* NaNbO3 (space group R3m), +1.6% uniaxial strain along [0001], other dimensions held: MACE-MPA-0+D3(BJ) (machine-learned potential) total energy per atom referenced to zero strain 1.949 meV atom⁻¹, uniaxial normal stress (compression negative) 2.984 GPa
* BaCaTi₂O₆ (space group #38): SevenNet-l3i5+D3(BJ) (machine-learned potential) heat of formation -3.2 eV/atom
* strontium titanate (space group #194), +3.6% biaxial strain parallel to (0001): CHGNet 0.3.0 (machine-learned potential) total energy per atom referenced to zero strain 24.37 meV atom⁻¹, avg. in-plane stress (+ = tension) 8.371 GPa
* Fe₄Co₃Pd (space group #123): PET-OMat-S (machine-learned potential) B_0 172 GPa